First-principles data

crystal	case	theory	remark	result
amorphous phase of In-Ga-Zn-O with 2:3:1 cation stoichiometry	O atom (neighbours Ga at 1.86 Å (which has 4 O), Ga at 1.91 Å (4 O), In at 2.10 Å (5 O); 1.48 Å from the defect) at an O vacancy (charge +2; the missing O was bonded to 1 In and 2 Ga; nearest metals Ga at 1.9 Å, In at 2.0 Å, Ga at 2.2 Å, In at 2.9 Å and Ga at 3.6 Å), spectral broadening 1 eV, measured ZnO peak used as the energy calibration standard	r²SCAN with a full core hole	not checked against measurements; a learned potential made the glass; includes a lasting rearrangement of the glass	O K-edge XANES peak height (absolute cross section, peak 1 of 4) 0.99 Mb; O K-edge XANES peak height (absolute cross section, 2nd of 4 peaks) 1.03 Mb; maximum cross-section of the 3rd of 4 peaks in the O K-edge absorption spectrum 0.57 Mb; O K-edge absorption cross section at the 4th of 4 peaks 0.39 Mb
amorphous phase of In-Ga-Zn-O with 1:3:6 cation stoichiometry	Zn atom (bonded to 4 O; 3.09 Å from the defect) at interstitial H (charge -1; as H on metal; nearest metals Zn at 1.7 Å, Zn at 1.9 Å, Zn at 2.0 Å, Zn at 3.1 Å and Zn at 3.4 Å)	r²SCAN	not checked against measurements; a learned potential made the glass; usually not the lowest form at this charge; includes a lasting rearrangement of the glass; without the cell's charged background, about 0.2 eV higher per unit of positive charge; with the core hole its sign may differ	initial-state Zn 1s core-level binding energy shift relative to the Zn average in the defect-free film 0.19 eV; initial-state Zn 1s core-level shift (CLS) from the same atom's binding energy in the pristine structure 0.20 eV